| formula | symmetry | system | theory | remark | result |
|---|---|---|---|---|---|
| monoclinic hafnia | P2₁/c, #14 | silicon replacing hafnium complexed with titanium replacing hafnium, charge -1, spin 1/2, about C1 symmetry, nucleus: Ti with 7 O at 2.01 to 2.33 Å and 1 Si at 2.83 Å, part of the defect and with the most spin | HSE06 | transition-metal guests' couplings missed their lab check; much of the isotropic part may be the PAW potential's error; the orbital term is left out, and may be large | principal ⁴⁷Ti hyperfine value (smallest in size) 15.5 MHz; principal ⁴⁷Ti hyperfine value (middle in size) 42.2 MHz; principal ⁴⁷Ti hyperfine value (largest in size) 78.1 MHz; core-polarization part of the isotropic ⁴⁷Ti hyperfine coupling 61.3 MHz |
| acetic acid adsorbed on bare monoclinic ZrO2(001) | - | coverage 0.93 per nm², intact | r2SCAN+rVV10 | the surface is metastable, as it has a lower form; a bond of the surface opens | adsorption energy (negative if bound) -2.75 eV |
| near-interface C interstitial in nitrided SiO₂/4H-SiC on the polar faces | - | 0.6 Å into the amorphous SiO2 from interface 2, the C face, (000-1), of 4H-SiC against nitrided SiO2, bonded to 1 N + 1 O + 1 Si at charge +2, bonded to 1 N + 1 O + 2 Si at charge -2 | HSE06 | one site in one model | net spin moment (charge state -1) 1 μB; length of the C atom's shortest bond, to O (charge state -1) 1.348 Å; intrinsic atomic orbital (IAO) charge of the C atom (charge state -1) -0.23 e; largest Hirshfeld spin of one atom, on C (charge state -1) 0.47 μB |
| Gd dopant on the Zr site at the 180° (100) domain wall in orthorhombic Pca2_1 ZrO₂ | - | tetragonal mode preserved across the wall, polar layers in registry, charge state -1, defect at (0, 0, 0) in the nonpolar parent cell, one defect per 51 Å² of wall, wall motion with O remaining inside its cation tetrahedron | r2SCAN on r2SCAN+rVV10 geometries | not checked against measurements; the fixed cell favours places midway through a step; depends on the cell's width; uncorrected for its images' field, which can attract the wall | highest overall climb for the wall to pass the defect (easier direction) 0.268 eV; highest overall climb for the wall to pass the defect (harder direction) 0.272 eV |
| β-Si₃N₄(0001) slab with 6.0 NH₂ and 6.0 NH surface sites per nm² | - | reaction N-SiHCl2* + NH2 → N-SiCl2* + NH3 (hydrogen abstraction by a radical; following N-H* + SiHCl3 → N-SiHCl2* + HCl; the grafted Si is bonded to one NH of the surface), in-plane supercell area of 1.50 nm² | transition-state theory on HSE06-D3(BJ)//r2SCAN+rVV10 with a CCSD(T) cluster correction | not checked against measurements | log10 of the rate of crossing the barrier in s⁻¹ (from the gas at 1 Torr, per free site, 100 °C) 1.9; log10 of the rate of crossing the barrier in s⁻¹ (from the gas at 1 Torr, per free site, 200 °C) 2.2; log10 of the rate of crossing the barrier in s⁻¹ (from the gas at 1 Torr, per free site, 300 °C) 2.4; log10 of the rate of crossing the barrier in s⁻¹ (from the gas at 1 Torr, per free site, 400 °C) 2.6; log10 of the rate constant of crossing the barrier in s⁻¹ (from the adsorbed state, 100 °C) 8.3; log10 of the rate constant of crossing the barrier in s⁻¹ (from the adsorbed state, 200 °C) 8.9 |
| NbAl3 | I4/mmm | Re migration by the vacancy mechanism, starting from Re on Al's site and a vacancy of Al, whose lowest pair has Re moved to Nb's site | optB86b-vdW on r2SCAN geometries | not checked against measurements; an upper bound; activation energies built on it missed their lab check | migration barrier (within the (001) plane) 1.44 eV; upper bound on the migration barrier (in all three dimensions) 1.84 eV; top of the highest hop in which the guest moves (above the lowest guest-vacancy pair) 1.35 eV |
| hexagonal lanthana | - | nitrogen replacing oxygen complexed with yttrium replacing lanthanum, charge 0, spin 1/2, on the O site with 6 La at a mean 2.73 Å, about Cs symmetry, nucleus: La with 6 O at 2.36 to 2.72 Å and 1 N at 2.71 Å, 2.71 Å from the atom with the most spin, mean of 2 alike | HSE06 | the isotropic part lacks core polarization | isotropic ¹³⁹La hyperfine coupling a 23.9 MHz; axial ¹³⁹La hyperfine coupling b (A∥ = a + 2b) 14.3 MHz |
| bare GaN(10-10) | - | N atom (in H3N2; bonded to 2 H and N, and to Ga of the surface; donating an H bond to N) of the adsorbed product of the step N2H4 → NHNH2* + H* (N2H4 dissociates at a bond to H), coverage 1.01 per nm² | PBEsol ΔSCF on r2SCAN+rVV10 geometries | its lab check passed, but had no case like this; the product may have lower forms | core-level N 1s binding energy (from the vacuum level of the adsorbate-free surface, calibrated to one measured line) 405.75 eV; core-level N 1s binding-energy shift (relative to the substrate's own line) 3.67 eV |
| dissociation of adsorbed Ni(CH₂CHCH₂)₂ into adsorbed Ni(CH₂CHCH₂)(CH₂CHCH) and adsorbed H on Ni-terminated δ-Ni₂Si(100), axes ordered b < a < c, at a CH₃ precoverage of 6.7 nm⁻² | - | in-plane cell area 1.05 nm² | rev-vdW-DF2 | the surface itself rearranges; the layer rearranges into a higher form than its reference, and a lower one may exist; getting through the layer probably has a higher barrier | C-H distance in the transition state (breaking bond) 1.73 Å; magnitude of the transition state's imaginary frequency (rigid slab) 741 cm-1; net Bader charge on the adsorbate in the transition state -0.26 e; zero-point correction to the forward barrier -0.15 eV |
| InGaZnO₄:Re (R3m, 11.1% substitution on the Zn site, [Re] = 1.4×10²¹ cm⁻³) | - | crystal with Ga and Zn on separate layers, periodic array of neutral dopants, at the pristine r2SCAN lattice, dopant site point group 1, spin-orbit coupling not included | LAK on r2SCAN geometries | not checked against measurements; another form is close in energy, and other methods may prefer it | calculated mean energy of the fourth-lowest majority-spin impurity band in the gap (above the valence band edge) 2.13 eV; calculated bottom of the fourth-lowest majority-spin impurity band in the gap (above the valence band edge) 2.08 eV; calculated top of the fourth-lowest majority-spin impurity band in the gap (above the valence band edge) 2.19 eV; filling of the fourth-lowest majority-spin impurity band in the gap 100 %; share on Re of the fourth-lowest majority-spin impurity band in the gap 64 %; share on Re's neighbors of the fourth-lowest majority-spin impurity band in the gap 24 % |
| zirconium-doped zinc blende ZnO, 2.08% of cation sites, with vacancy compensation on 2.08% of cation sites | - | stress-free, Zn₄₆ZrO₄₈ SQS supercell, one configuration | LDA | not checked against measurements | energy relative to the wurtzite phase 20.3 meV per formula unit |
| adsorbate-free Co(0001) | - | reaction NH3 → NH2* + H* (dissociative adsorption), A = 0.84 nm² per surface cell | RPBE//r2SCAN+rVV10 | r2SCAN+rVV10 missed its lab check on barriers | activation barrier (from the adsorbed state) 1.35 eV; transition-state energy (relative to the separated reactants) 0.93 eV; reverse barrier 1.01 eV |
| Al₂Sc | Fd3̄m, #227 | free-standing (110) slab, 1.69 nm thick,, 13 atomic planes, top and bottom surfaces terminated by aluminum | r2SCAN | - | density of states at the Fermi level 0.565 states/(eV atom) |
| ruthenium | P6₃/mmc, #194 | substitutional Cu-S pair (both on Ru sites), 96-site cell, d_pair = 2.86 Å, site-to-site distance 2.71 Å, 3 host neighbors in common | r2SCAN | - | change in the relaxation volume on pairing 0.3 Å³; largest displacement of a host atom 0.07 Å; Bader charge of Cu 0.08 e; shortest Cu-Ru distance 2.62 Å; displacement of Cu off the lattice site 0.07 Å; Bader charge of S -0.55 e |
| molybdenum disilicide | - | [11̄0] step on the (110) surface, C11b, vicinal (3 3 2̄), L_terrace = 11.7 Å, single-height unreconstructed step, PBEsol ground-state termination at intermediate chemical potentials, minimum coordination 5 on Si, Δn(Si) = +1 per period relative to crystal and terraces | r2SCAN+rVV10 on rescaled PBEsol geometries | such dipoles came out smaller than the few measured ones | step dipole moment per period (positive if it lowers the work function) -0.188 D |
| GeO₂ glass | - | one N2 molecule | rev-vdW-DF2 on r2SCAN+rVV10 geometries | not checked against measurements; a learned potential made the glass; in some cells the top is approximate, as no saddle converged | barrier to permeation (highest point of the easiest path through the glass, relative to the free gas, median over 5 cells) 0.78 eV; barrier to diffusion (highest point of the easiest path through the glass, relative to the lowest site, median over 5 cells) 1.05 eV |
| wurtzite AlN with 8.33% Zn and 8.33% Ti on the cation sublattice | - | (0001)-oriented film at +3% epitaxial strain, biaxial, one Al₄₀Zn₄Ti₄N₄₈ special quasirandom structure, uniform switching through the hexagonal layered (h-BN-type) phase | HSE06 on r2SCAN+rVV10 geometries | - | calculated band gap (at the transition state) 2.39 eV |
| fluorinated w-ZnO(101̄0), 11.9 F nm⁻² | - | surface Zn atom (bonded to 2 O and F, and to I of the adsorbate; 1.1 Å below the adsorbate-free surface's top heavy atom) beside reacted SiH2I2 (split into FH2ISi (with F from the slab, with no bond to the surface) and I (on Zn)), θ = 0.75 nm⁻² | HSE06 ΔSCF on r2SCAN+rVV10 geometries | its lab check passed, but had no case like this; the surface is metastable, as it has a lower form; its calibration, in a metal, may not carry over; other products may be lower | core-level Zn 2p3/2 binding energy (from the vacuum level of the adsorbate-free surface, calibrated to one measured line) 1028.34 eV |
| (0001)-oriented wurtzite Zn₀.₆₇Mg₀.₃₃O between shorted (110)-oriented tantalum electrodes | - | film of 8 cation monolayers, minority cations ordered in zigzag chains, bcc Ta strained in-plane to the film, single-domain | PBEsol on r2SCAN+rVV10 geometries | the same calculation in r2SCAN+rVV10 missed its lab check; an interface reacted; carriers spilled into the film in r2SCAN+rVV10, so barriers and fields reflect a pinned band edge, not the interface; includes any change in the interface's bonding | change in the electron barrier on polarization switching (pointing away from the electrode minus toward it) -0.04 eV |
| gaseous GaF2Cl | - | name: chlorodifluorogallium | G0W0@ωB97X-D3(BJ)//ωB97X-D3(BJ) | - | binding energy of occupied level 1 (counted from the highest, with levels of like energy grouped) 13.0 eV |
| ordered Ga₀.₂₅Al₀.₇₅P | P4̄3m, #215 | boron replacing gallium, atomically ordered alloy, each species in equilibrium with its pure elemental phase | r2SCAN with HSE06 band edges | not checked against measurements | formation energy with Fermi level in mid gap 1.54 eV; most stable charge with Fermi level in mid gap 0.00 e |
| rock salt lead selenide | - | iron replacing lead, using elemental reference phases for the atomic chemical potentials | rev-vdW-DF2 with HSE06 band edges | not checked against measurements | formation energy with Fermi level in mid gap 1.94 eV; most stable charge with Fermi level in mid gap 0.00 e |
| adsorbate-free Rh(111) | - | surface Rh atom (bonded to 9 Rh, and to Si of the adsorbate; 0.1 Å above the adsorbate-free surface's top heavy atom) beside the adsorbed product of the step SiMe3(NMe2) → SiMe3* + NMe2*, θ = 1.01 nm⁻² | r2SCAN ΔSCF on r2SCAN+rVV10 geometries | its lab check passed, but had no case like this; the product may have lower forms | core-level Rh 3d5/2 binding energy (from the Fermi level, calibrated to one measured line) 307.02 eV; core-level Rh 3d5/2 binding-energy shift (relative to the substrate's own line) -0.20 eV; initial-state part of the Rh 3d5/2 shift (relative to the substrate's own line) -0.48 eV; final-state (screening) part of the Rh 3d5/2 shift (relative to the substrate's own line) 0.28 eV |
| gaseous BCl2I | - | name: dichloroiodoborane | binary-encounter-Bethe (BEB) theory on G0W0 levels//ωB97X-D3(BJ) | not checked against measurements | electron-impact ionization rate coefficient (Maxwellian electrons, kT = 2 eV) 3.9e-16 m³/s; electron-impact ionization rate coefficient (Maxwellian electrons, kT = 3 eV) 3.3e-15 m³/s; electron-impact ionization rate coefficient (Maxwellian electrons, kT = 5 eV) 2.1e-14 m³/s; electron-impact ionization rate coefficient (Maxwellian electrons, kT = 10 eV) 1e-13 m³/s |
| amorphous indium gallium zinc oxide with an atomic ratio of In:Ga:Zn = 1:3:6 | - | O atom (bonded to 4 Zn at 1.95 to 2.12 Å), quenched structure 7, no defects | HSE06 on r2SCAN geometries | such values missed their lab check; a learned potential made the glass | quadrupole coupling C_Q of ¹⁷O 4.52 MHz |
| gaseous AsH(OiPr)2⁺ | - | doublet, cation of: diisopropoxyarsine | ωB97X-D3(BJ) | - | Hirshfeld charge on the As atom 0.63 e; Hirshfeld charge on the lone H on the central As 0.08 e; least positive Hirshfeld charge on one isopropoxo ligand 0.14 e; most positive Hirshfeld charge on one isopropoxo ligand 0.15 e; Hirshfeld spin population on the As atom 0.48; Hirshfeld spin population on the lone H on the central As 0.11 |
| oxygen vacancy (V_O) in amorphous indium gallium zinc oxide with In:Ga:Zn = 2:1:3 | - | averaged over sites | DD-PBE0 + transition-state theory with r2SCAN prefactors | a learned potential made the glass; not checked against measurements; in r2SCAN it would probably ionise first at most sites; a larger cell would probably lower r2SCAN's barrier at most sites | log10 of the lowest-barrier hop's rate per second (charge 0, the vacancy moves, at 250 °C) -1.7; log10 of the lowest-barrier hop's rate per second (charge 0, the vacancy moves, at 400 °C) 1.7 |
| amorphous indium gallium zinc oxide with an atomic ratio of In:Ga:Zn = 2:3:1 | - | O atom (bonded to 1 In and 2 Ga; 3.67 Å from the defect) at an O vacancy holding one H (charge +1; as H on metal; the missing O was bonded to 1 In and 2 Ga; nearest metals Ga at 1.8 Å, In at 2.2 Å, Ga at 2.5 Å, Ga at 3.4 Å and Ga at 3.8 Å) | r2SCAN | not checked against measurements; a learned potential made the glass; without the cell's charged background, about 0.2 eV higher per unit of positive charge; with the core hole its sign may differ | initial-state O 1s binding-energy shift (relative to its element's mean in the defect-free film) -0.05 eV; initial-state O 1s binding-energy shift (relative to the same atom without the defect) -0.20 eV |
| bare TiN(100) | - | C atom (in C4H10Al; bonded to 3 H and C; one of 2 alike) of the adsorbed product of the step AlEt3 → AlEt2* + Et*, coverage 0.86 per nm² | RPBE ΔSCF on r2SCAN+rVV10 geometries | its lab check passed, but had no case like this; the product may have lower forms; the hole is probably overscreened in this small cell | core-level C 1s binding energy (from the Fermi level, calibrated to one measured line) 285.42 eV |
| aluminum nitride | - | boron replacing aluminum complexed with a nitrogen vacancy, charge +2, spin 1/2, about Cs symmetry, nucleus: Al with 4 N at 1.88 to 1.91 Å, 3.0 Å from the atom with the most spin, mean of 2 alike | r2SCAN on HSE06 geometries | the sign means little, as η is near 1 | quadrupole coupling eQVzz/h of ²⁷Al -2.21 MHz |
| excess argon atom in a-Ti₃₇Al₂₇C₃₆ | - | mean of per-cell values, not corrected for tunneling | RPBE + harmonic transition-state theory on rescaled r2SCAN geometries and vibrations | not checked against measurements; a site's energy may be too low, if the glass itself settled; a saddle's energy may be too low, if the glass itself settled; a most stable site has a host atom moved to another place, and a lower one may have been missed; an unconverged hop may be higher; mostly host atoms move at a saddle, so the prefactor is poor; leaves out a cell with no converged saddle; for H in metallic glasses such barriers are mostly above the measured ones; a learned potential made the glass; may be off by several orders of magnitude | log10 of the diffusivity in m²/s (25 °C) -53.5; log10 of the diffusivity in m²/s (100 °C) -44.2; log10 of the diffusivity in m²/s (400 °C) -27.7 |
| hafnium silicate | I4₁/amd, #141 | nickel replacing hafnium, charge -2, S = 1, approximately C2v symmetry | HSE06 | - | net spin on all the Hf atoms 0.00 electrons; net spin on all the Ni atoms 1.81 electrons; net spin on all the O atoms 0.18 electrons; net spin on all the Si atoms 0.01 electrons |